- monoclinic BiInS2 (C2/m, no. 12), at 4 gigapascals: HSE06 hybrid DFT volume 24.1 Å³/atom
- hexagonal BiAgMg (P6_3mc, no. 186): r2SCAN meta-GGA elastic constant C33 85.27 GPa, elastic constant C44 6.16 GPa, Poisson's ratio (Hill average) 0.411, longitudinal speed of sound in a polycrystal 2.930 km/s, transverse speed of sound in a polycrystal 1.139 km/s, elastic Debye temperature 132.2 K